Computed values

Crystal	Space group	Functional	Shortest Ag–X distance (X in the first shell) [Å]	Longest Ag bond length in the first coordination shell [Å]
Ag4AuSn	C2	r2SCAN	2.903	3.042
AgBSe₂	No. 9	r2SCAN	2.622	2.850
BaAg₂SnS₂Se₂	No. 5	HSE06	2.469	3.189